First-principles data

r2SCAN predicts that tetragonal YNiRhSi₂ (I4̄m2, #119) has an average volume of yttrium atoms by Bader partitioning of 14.4 Å^3, an average volume of nickel atoms by Bader partitioning of 13.6 Å^3, an average volume of rhodium atoms by Bader partitioning of 19.5 Å^3 and an average volume of silicon atoms by Bader partitioning of 15.1 Å^3.

r2SCAN+rVV10 predicts that triclinic C₂₂H₃₂MnN₁₂O₁₀ (P1̄, #2) has an average volume of manganese atoms by Bader partitioning of 10.0 Å^3, an average volume of carbon atoms by Bader partitioning of 8.5 Å^3, an average volume of oxygen atoms by Bader partitioning of 17.1 Å^3, an average volume of nitrogen atoms by Bader partitioning of 13.1 Å^3 and an average volume of hydrogen atoms by Bader partitioning of 4.4 Å^3.

r2SCAN gives Zr6AgIn5 (Cmmm) an average volume of zirconium atoms by Bader partitioning of 18.1 Å^3, an average volume of silver atoms by Bader partitioning of 23.5 Å^3 and an average volume of indium atoms by Bader partitioning of 25.3 Å^3.

r2SCAN+rVV10 predicts that monoclinic BaPt₂BiSb (P2₁/m, #11) has an average volume of barium atoms by Bader partitioning of 25.4 Å^3, an average volume of platinum atoms by Bader partitioning of 25.5 Å^3, an average volume of bismuth atoms by Bader partitioning of 25.2 Å^3 and an average volume of antimony atoms by Bader partitioning of 22.7 Å^3.

r2SCAN predicts that orthorhombic CrCo₂Ni₅ (Pbam, #55) has an average volume of chromium atoms by Bader partitioning of 9.8 Å^3, an average volume of cobalt atoms by Bader partitioning of 10.9 Å^3 and an average volume of nickel atoms by Bader partitioning of 11.1 Å^3.

r2SCAN gives La2PtCu3Al4 (P-4m2) an average volume of lanthanum atoms by Bader partitioning of 21.9 Å^3, an average volume of platinum atoms by Bader partitioning of 29.7 Å^3, an average volume of copper atoms by Bader partitioning of 22.8 Å^3 and an average volume of aluminum atoms by Bader partitioning of 11.7 Å^3.

r2SCAN predicts that Ca3Ga2N4 (C2/m) has an average volume of calcium atoms by Bader partitioning of 12.7 Å^3, an average volume of gallium atoms by Bader partitioning of 11.4 Å^3 and an average volume of nitrogen atoms by Bader partitioning of 17.2 Å^3.

r2SCAN predicts that monoclinic RaYbAgS₃ (C2/m, #12) has an average volume of silver atoms by Bader partitioning of 21.0 Å^3, an average volume of radium atoms by Bader partitioning of 29.5 Å^3, an average volume of ytterbium atoms by Bader partitioning of 15.0 Å^3 and an average volume of sulfur atoms by Bader partitioning of 28.6 Å^3.

r2SCAN gives La3Rh4Ge4 (I-43m) an average volume of lanthanum atoms by Bader partitioning of 23.0 Å^3, an average volume of rhodium atoms by Bader partitioning of 19.8 Å^3 and an average volume of germanium atoms by Bader partitioning of 19.6 Å^3.

r2SCAN predicts that monoclinic EuScGe₂O₇ (C2, #5) has an average volume of europium atoms by Bader partitioning of 15.7 Å^3, an average volume of scandium atoms by Bader partitioning of 8.7 Å^3, an average volume of germanium atoms by Bader partitioning of 7.7 Å^3 and an average volume of oxygen atoms by Bader partitioning of 15.3 Å^3.

r2SCAN+rVV10 gives tetragonal RbLaTe₄ (P4/nbm, #125) an average volume of rubidium atoms by Bader partitioning of 29.9 Å^3, an average volume of lanthanum atoms by Bader partitioning of 23.0 Å^3 and an average volume of tellurium atoms by Bader partitioning of 42.6 Å^3.

r2SCAN+rVV10 gives monoclinic Cs₅PaS₅ (C2, #5) an average volume of cesium atoms by Bader partitioning of 39.2 Å^3, an average volume of protactinium atoms by Bader partitioning of 21.1 Å^3 and an average volume of sulfur atoms by Bader partitioning of 37.2 Å^3.

r2SCAN gives orthorhombic Zr₃RuB₇ (Cmcm, #63) an average volume of zirconium atoms by Bader partitioning of 12.5 Å^3, an average volume of ruthenium atoms by Bader partitioning of 13.1 Å^3 and an average volume of boron atoms by Bader partitioning of 9.1 Å^3.

r2SCAN+rVV10 predicts that rhombohedral CsBS₂ (R3̄c, #167) has an average volume of cesium atoms by Bader partitioning of 39.2 Å^3, an average volume of boron atoms by Bader partitioning of 4.9 Å^3 and an average volume of sulfur atoms by Bader partitioning of 36.9 Å^3.

r2SCAN predicts that triclinic Na₂GeOsO₆ (P1, #1) has an average volume of sodium atoms by Bader partitioning of 8.2 Å^3, an average volume of germanium atoms by Bader partitioning of 6.4 Å^3, an average volume of osmium atoms by Bader partitioning of 10.4 Å^3 and an average volume of oxygen atoms by Bader partitioning of 14.3 Å^3.

r2SCAN predicts that tetragonal Fe₆CoIr (P4/mmm, #123) has an average volume of iron atoms by Bader partitioning of 11.0 Å^3, an average volume of cobalt atoms by Bader partitioning of 12.2 Å^3 and an average volume of iridium atoms by Bader partitioning of 18.6 Å^3.